- bare Ru(0001), band of the N-C stretch of CH2 bonded to N and Ru (mixed with the N-C stretch of CH3 bonded to N; one mode per cell) at the reacting site after the step NMe2* → MeN=CH2* + H* (earlier: NMe2 is adsorbed alone), 1.0 nm² cell: r2SCAN+rVV10 (remark: the product may have lower forms) average bond length for the stretching mode 1.441 angstrom, Cartesian interatomic force constant along the bond 20.3 eV/Å², contrib. of named motion to band 40 %
- NH2/NH-terminated β-Si3N4(0001) (6.0 NH2 nm⁻², 6.0 NH nm⁻²), band of the Si-N stretch of NH2 bonded to Si (the higher in wavenumber of 2 such; 2 modes per cell) at the reacting site after the step N-H* + Hf(NMe2)4 → N-Hf(NMe2)3* + HNMe2, in-plane cell area of 1.5 nm²: PBEsol (remark: the product may have lower forms) average bond length for the stretching mode 1.721 angstrom
- (101) surface of α-cristobalite SiO2 with 4.9 Q³ silanols/nm², band of the Si-O stretch of OH bonded to Si and Zn (one mode per cell) at the reacting site before the step Zn-O-H* + Hf(NMe2)4 → Zn-O-Hf(NMe2)3* + HNMe2 (earlier: ZnMe2 binds at O-H and loses Me as CH4, then H2O replaces the grafted group's Me with OH, releasing CH4), in-plane cell area of 1.6 nm²: rev-vdW-DF2 average bond length for the stretching mode 1.672 angstrom
- dimerized Si(100)-(2×1) slab with one Si–OH and one Si–H bond per dimer (all Si–OH on the same side of the row), band of the O-H stretch of OH bonded to Si (one mode per cell) at the reacting site after the step O-H* + O-MoO2Cl* → (O)2MoO2* + HCl (earlier: MoO2Cl2 binds at O-H and loses Cl as HCl), in-plane cell area of 1.2 nm²: r2SCAN+rVV10 (remark: the product may have lower forms) average bond length for the stretching mode 0.962 angstrom, Cartesian interatomic force constant along the bond 49.5 eV/Å²
- amorphous InGaZnO4 surface carrying 6.9 × 10¹⁴ OH/cm², band of the Al-O stretch of OH bonded to Al, Ga and In (mixed with the Ga-O stretch of O bonded to Al, Ga and In; 2 modes per cell) at the reacting site after the step O-H* + O-AlMe2* → (O)2AlMe* + CH4 (earlier: AlMe3 monomer binds at O-H and loses Me as CH4), in-plane cell area of 1.2 nm²: PBEsol (remark: one small patch, and a learned potential made the glass; another conformer than in r2SCAN+rVV10; the product may have lower forms) average bond length for the stretching mode 1.830 angstrom
- clean alpha-Al2O3 (0001), band of the symmetric C-H stretch of CH3 bonded to Si (2 modes per cell) at the reacting site after the step SiMe3Cl → SiMe3* + Cl*, in-plane cell area of 1.4 nm²: r2SCAN+rVV10 (remark: other bonds also changed, which the equation doesn't show; the product may have lower forms) average bond length for the stretching mode 1.095 angstrom, Cartesian interatomic force constant along the bond 30.0 eV/Å²
- clean Mo(110) surface, band of the symmetric Mo-F stretch of F bonded to three Mo (2 modes per cell) at the reacting site after the step WF5* → WF4* + F* (earlier: WF6 dissociates at its bond to F), in-plane cell area of 1.1 nm²: r2SCAN+rVV10 (remark: other bonds also changed, which the equation doesn't show; the product may have lower forms) average bond length for the stretching mode 2.179 angstrom, Cartesian interatomic force constant along the bond 5.7 eV/Å²